DFT results

MACE-MPA-0 (machine-learned potential) gives As substituting for S in CdS (I-4m2) (under -0.5% of biaxial strain in the (001) plane, 1 in 16) a ΔE_sub of 1.45 eV. r²SCAN gives a (001)-oriented surface of MoCr2Ge6 (No. 21) (20.0 Å film) (remark: doubtful) a WF of 4.45 eV. GGA-PBEsol gives a (010)-oriented surface of SnGeN2 (No. 46) (7.7 Å film) a specific surface energy of 1.17 J/m². HSE06@PBE predicts that PbGeBi2Te5 (No. 1) has a calculated energy gap of 0.56 eV. PET-OMAD-S (machine-learned potential) gives a (110)-oriented surface of SrMg (No. 221) (17.8 Å film) a specific surface energy of 0.40 J/m². PW91 predicts that the (11-20) surface of Mg2AsI (R3m) (8.9 Å film) has an E_vac − E_VBM of 5.13 eV. GGA-PBEsol predicts that a (100) film of NiSi (about 10 Å thick) has a unit-cell edge length a of 3.371 angstrom, a lattice parameter b of 5.511 angstrom, an average nearest-neighbor distance of 2.264 angstrom and an out-of-plane distance between the outermost atoms of 9.208 angstrom. DFT-LDA gives Cd_Ag (next to 9 Ag, 1 Bi, 3 Sb and 1 Sr) in SrAg4SbBi (No. 160) (1 in 16) (remark: doubtful: it includes the strain energy of another functional's geometry) a ΔE_sub of 0.14 eV. GGA-PBEsol gives a (001) film of MnS (about 12 Å thick, with Fe for the outermost Mn) an average DOS within approximately ±0.2 eV of the Fermi level of 0.933 states/eV per atom, a spin polarization near the Fermi level of -52.31 % and a largest local spin magnetic moment μ_spin of 3.695 μ_B. GGA-PBE gives Ge_i⁰ in SnSi5Ge6 (No. 6) (24-atom cell, from the pure elements) (remark: doubtful) a formation enthalpy of 3.10 eV. HSE06@PBE gives a (100)-oriented surface of Zn3O2S (No. 44) (3.5 Å film) an E_vac − E_VBM of 7.53 eV. GGA-PBEsol predicts that a (11-20)-oriented surface of NbVN2 (No. 156) (9.2 Å film) has a WF of 3.88 eV. DFT-LDA predicts that CdZnAlGa3O8 (R3m) has a volume of 10.5 A^3/atom. RPBE gives V_Ta⁰ in Ta2O5 (No. 65) (28-atom cell, O-rich) (remark: doubtful: it includes the strain energy of another functional's geometry) a formation enthalpy of 2.78 eV. GGA-PBEsol gives Zr_Hf (site 2 of 2) in HfTaN2 (No. 38) (16.7% Zr) a unit-cell edge length a of 5.479 angstrom, a lattice parameter b of 9.095 angstrom, a cell parameter along the c axis of 5.254 angstrom, an average distance from the dopant site to its 6 nearest neighbors of 2.250 angstrom and a relative change in mean atomic volume of 0.246 %. PET-OMAD-S (machine-learned potential) predicts that the (100) surface of RhTe2 (Pnnm) (8.1 Å film) has a specific surface energy of 0.99 J/m². DFT-LDA gives the (11-20) surface of CaBe2As2 (P-3m1) (5.7 Å film) a calculated energy gap of 0.68 eV. GGA-PBEsol predicts that V_Te⁰ (next to 5 Pb and 1 Sn) in SnPbTe2 (No. 129) (32-atom cell) has a mean radial shift ⟨Δr⟩ of the defect's first neighbours (negative if inward) of -0.142 angstrom and a largest displacement magnitude among host-lattice atoms of 0.556 angstrom. r2SCAN+rVV10 predicts that Li_Zn in MgZnSiO4 (No. 74) (1 in 4) (remark: doubtful: the moment doesn't fit the electron count, so bands are partly filled on this k-mesh) has a net spin magnetization integrated over the cell of 0.820 μ_B and a largest local spin magnetic moment μ_spin of 0.088 μ_B. GGA-PBE predicts that Cu_Ni in CoNiB2 (No. 12) (1 in 6) has an average DOS within approximately ±0.4 eV of the Fermi level of 0.429 states/eV per atom. DFT-LDA predicts that the (110) surface of CsTlClI (P4mm) (10.2 Å film) (remark: doubtful: it includes the strain energy of another functional's geometry) has a specific surface energy of 0.13 J/m². GGA-PBEsol gives P substituting for C in hexagonal WC (P-6m2) (1 in 18) a unit-cell edge length a of 2.922 angstrom, a cell parameter along the c axis of 2.853 angstrom, an average distance from the dopant site to its 6 nearest neighbors of 2.304 angstrom and a relative change in mean atomic volume of 2.216 %. GGA-PBE gives WCr2P3 (No. 187) an average DOS within approximately ±0.2 eV of the Fermi level of 0.550 states/eV per atom. r2SCAN+D3(BJ) gives V_S⁰ (site 3 of 3) in Ti2S3Se (No. 156) (24-atom cell) (remark: doubtful) an average DOS within approximately ±0.4 eV of the Fermi level of 0.423 states/eV per atom. MACE-MPA-0 (machine-learned potential) predicts that a (11-20)-oriented surface of InGaZnO4 (No. 160) (5.0 Å film) has a specific surface energy of 1.09 J/m². DFT-LDA gives the (0001) surface of SnGe (R-3m) (14.1 Å film, hydrogen-capped) a WF of 4.57 eV. GGA-PBEsol gives ZnSiO3 (C2/m) an average distance between Zn and its 4 nearest neighbours of 1.956 angstrom. PBE+D3 gives N_O (next to 3 Mg and 1 Zn) in MgZnO2 (No. 156) (under +0.8% of biaxial strain in the (0001) plane, 8.33% N) a net spin magnetization integrated over the cell of 1 μ_B and a largest local spin magnetic moment μ_spin of 0.694 μ_B. HSE03 gives α-cristobalite-like CO2 (No. 92) a calculated energy gap of 8.60 eV. PBE0 gives V_Bi⁰ in Bi2O2Se (No. 139) (25-atom cell) (remark: doubtful: the moment doesn't fit the electron count, so bands are partly filled on this k-mesh) a calculated maximum gap around the Fermi energy of 1.555 eV, a calculated gap between the highest occupied and lowest unoccupied levels of 0.000 eV, a net spin magnetization integrated over the cell of 1.499 μ_B and a largest local spin magnetic moment μ_spin of 0.219 μ_B. PET-OMat-S (machine-learned potential) gives K4Ta2Sb2O11N (Amm2) (close pair) a defect pairing energy (negative when pairing is favourable) of -0.266 eV. PBE+D3(BJ) predicts that Bi substituting for Te (2-fold site) in Sb2STe2 (C2/m) (25% Bi) has an average DOS within approximately ±0.4 eV of the Fermi level of 0.205 states/eV per atom.